solid Zr(hmds)2(NMe2)Cl, P21/c molecular crystal with 8 formula units in the primitive unit cell by rev-vdW-DF2 → ⟨Zr–Cl⟩ 2.443 Å, ⟨Zr–N⟩ 2.063 Å, shortest intermolecular hydrogen–hydrogen contact distance 2.15 Å, intermolecular d_min(Cl···H) 2.79 Å, shortest intermolecular carbon–carbon contact distance 3.41 Å